[hybrid DFT (HSE06)] amorphous InGaZnO4 capped with amorphous HfO2, O atom (bonded to 2 Zn at 1.87 to 1.92 Å and 1 In at 2.03 Å; 2.5 Å from the defect's centre; 0.4 Å into the amorphous InGaZnO4 from the interface) at an O vacancy (charge +2; 2.4 Å into the amorphous InGaZnO4 from the interface) in a stack (remark: one small model of the interface; includes a wider rearrangement of the stack; atoms move off their sites): net charge on O from ground-state IAO population analysis = -1.13 e
[hybrid DFT (HSE06)] amorphous InGaZn4O7 capped with amorphous Al2O3, O atom (bonded to 3 Al at 1.82 to 1.88 Å and 1 Zn at 2.23 Å; 4.6 Å from the defect's centre; 0.2 Å into the amorphous Al2O3 from the interface) at an O vacancy (charge +2; 2.2 Å into the amorphous InGaZn4O7 from the interface) in a stack (remark: one small model of the interface): net charge on O from ground-state IAO population analysis = -0.94 e